Gd2O3 (gadolinia) in P-4m2, tetragonal was studied in AM05+U, where its maximum site-projected spin moment equals 6.861 Bohr magnetons. Within PBE+U, rubidium sodium iron oxide (RbNaFeO2) in C2/c, monoclinic is found to have a maximum site-projected spin moment of 3.690 Bohr magnetons. lithium lutetium vanadium oxide (Li3LuV4O12) in P1, triclinic was studied in PBE+U, where its maximum site-projected spin moment equals 0.990 Bohr magnetons. Within PBEsol, a 2D sheet of CrI3 (chromium triiodide) (isotropic in-plane strain of +1.5%) is found to have a maximum site-projected spin moment of 2.937 Bohr magnetons, an energy difference ΔE with respect to the unstrained lattice of 2.186 meV per atom and a mean in-plane 2D stress (positive = tensile) of 0.483 N/m. Within PBE+U, europium nickel silicide (EuNi4Si2) in Pnma, orthorhombic is found to have a maximum site-projected spin moment of 6.660 Bohr magnetons. F1 O3 V2 in C2/m, monoclinic was studied in PBE+U, where its maximum site-projected spin moment equals 1.910 Bohr magnetons. Within vdW-DF-cx, NbReSe2Te2 in P3m1 (remark: doubtful) is found to have a maximum site-projected spin moment of 0.000 Bohr magnetons. Within TPSS, Bi1 Cl2 Pr1 Se2 in P4mm, tetragonal is found to have a maximum site-projected spin moment of 1.908 Bohr magnetons. Within PBE+U, FeVAlO4 in Imma is found to have a maximum site-projected spin moment of 3.710 Bohr magnetons. intermetallic MnLi in Pm-3m, cubic was studied in LDA, where its maximum site-projected spin moment equals 3.555 Bohr magnetons. Within LAK, intermetallic EuGa4 in I4/mmm, tetragonal ((001) plane strained biaxially by +4.5%) is found to have a maximum site-projected spin moment of 6.443 Bohr magnetons. Within PBE+U, cesium lithium chromium oxide (Cs2Li2CrO4) in P-1, triclinic is found to have a maximum site-projected spin moment of 1.980 Bohr magnetons.